compound; case; functional; remark; surface stress along the cell's 5.06 Å edge (positive if tensile) [N/m]; surface stress perpendicular to the cell's 5.06 Å edge (positive if tensile) [N/m]; magnitude of the shear surface stress along the cell's 5.06 Å edge [N/m]
freestanding Hf0.5Zr0.5O2 membrane with (210) faces and 12 cation layers, derived from the antipolar orthorhombic Pbca polymorph; orientation given in the axes of a 10.0 × 5.2 × 5.1 Å cell, Hf planes alternating with Zr planes, both faces clean; r2SCAN+rVV10; not checked against measurements; -2.72; 0.73; 0.00